at 0 K, r2SCAN predicts that wurtzite AlN (P63mc) has a largest clamped Pockels coefficient r of 2.40 pm/V, a largest clamped n³r over the permittivity along the field of 2.37 pm/V and a clamped n³r in the best direction of 21.6 pm/V.
r2SCANh gives Ag2AuSn5P6 (#121) a formation energy of 0.0 eV/atom.
HSE06 gives K2WO3(TeO3) (#198) a calculated band gap of 4.7 eV.
HSE06, of the electrons alone, at long wavelengths predicts that Ti5WO13 (#2) has a refractive index of 2.378 and a birefringence of 0.103.
r2SCAN+U gives Cu4Co3AlO8 (#194) a formation energy of -1.4 eV/atom.
r2SCAN predicts that Fe3Co4Ni8Ga (#139) has a volume of 11 Å³/atom.
r2SCAN gives GaO (gallium(II) oxide) (#194) a bulk modulus of 72 GPa.
GW (G0W0@r2SCAN) gives CsLiBe2I3BrCl2 (#1) a calculated band gap of 6.7 eV.
r2SCAN gives the (120) face of HfTiO4 (hafnium titanate) (#13) a surface energy of 1.4 J/m2.
HSE06 predicts that Al6WO12 (#148) has a volume of 9 Å³/atom.
r2SCAN gives KBeCl2F (Pnma) a density of 1.86 g/cm³, an energy above competing phases of 20 meV/atom and a cohesive energy of 4.08 eV/atom.
r2SCAN gives the (0001) Fe5AlS8 surface (#166) a surface energy of 0.4 J/m2.
r2SCAN predicts that rock-salt SrTe (Fm-3m) has a volume of 38 Å³/atom.
HSE06+D3 predicts that Sn(BF4)2 (stannous fluoborate) (#87) has a calculated least direct gap of 7.32 eV, a density of 2.82 g/cm³ and an energy above competing phases of 6 meV/atom.
r2SCAN+rVV10 gives the (0001) SiS2F12 surface (#148) a surface energy of 0.1 J/m2.
PBEsol predicts that LiSc3Au4 (Im-3m) has a density of 10.65 g/cm³ and a states at Fermi level of 0.70 per eV per atom.
r2SCAN predicts that π-tin(II) selenide (#198) (temperature: 300) has a lattice thermal conductivity along c at 300 K by the Boltzmann equation in r2SCAN of 0.62 W/(m K). As measured, SnSe (Pnma) has a thermal conductivity of 1.9 W/(m K) (single crystal, along c, 300 K, total).
Boltzmann equation in r2SCAN+U, with Ga's mass set to 114.8 gives Cu3In2GaO6 (P63/mcm) (temperature: 300, grain: 50, mass of: Ga, mass: 114.8) a mean lattice thermal conductivity in grains of 50 nm at 300 K by the Boltzmann equation in r2SCAN+U, with one element's mass changed of 6.62 W/(m K).
r2SCAN gives the (201) OsIr3Al4 surface (#123) a work function of 5.0 eV.
phonons at Γ and the response to a field (r2SCAN+rVV10) predicts that Sb2Te3 (Pnma) (temperature: 600, bands: hse06, carriers: electrons, doping: 19) has a static permittivity, as AMSET was given it of 97.2 and a polar phonon's effective energy of 15 meV.
r2SCAN gives Sr2(O2)F2 (#12) a formation energy of -3.2 eV/atom.
r2SCAN gives Ca3TlN (#221) a volume of 24 Å³/atom.
r2SCAN gives UCo (#199) a formation energy of -0.1 eV/atom.
HSE06 predicts that MgZnSc3SbS8 (#11) has a magnetic moment of 0.0 μB/atom.
HSE06 predicts that HoOCl (holmium oxide chloride) (#129) (temperature: 300) has a lattice thermal conductivity in its best direction at 300 K by the Boltzmann equation in HSE06 of 5.02 W/(m K), a mean lattice thermal conductivity with one isotope of each element at 300 K by the Boltzmann equation in HSE06 of 3.70 W/(m K), a share of the heat-carrying phonons' scattering that is by four-phonon collisions at 300 K by the Boltzmann equation in HSE06 of 12.1 %, a free path beyond which half of the heat is carried at 300 K by the Boltzmann equation in HSE06 of 4.9 nm, a lattice thermal conductivity along a at 300 K by the Boltzmann equation in HSE06 of 5.02 W/(m K) and a lattice thermal conductivity along b at 300 K by the Boltzmann equation in HSE06 of 5.02 W/(m K).
rev-vdW-DF2 predicts that Nb2Te3 (#194) has a volume of 25 Å³/atom.
HSE06 with spin-orbit coupling where it matters, averaged at 300 K, over all directions gives Ge4Te3Se (#13) a mean hole mass in HSE06 of 0.10 mₑ.
r2SCAN predicts that FeCo2Ni3Pt3 (#5) has a bulk modulus of 221 GPa.
r2SCAN+rVV10 predicts that CuCdPtO4 (#10) has a shear modulus of 41 GPa and a Young's modulus of 111 GPa.
DD-RSH-CAM with spin-orbit coupling predicts that SrCa(O2)2 (#12) has a calculated band gap of 7.0 eV.
r2SCAN gives Zn5As2S10 (#21) a shear modulus of 23 GPa and a Young's modulus of 58 GPa.
G0W0 with spin-orbit coupling gives NaBi4Mg2O4F9 (#9) a calculated band gap of 4.7 eV.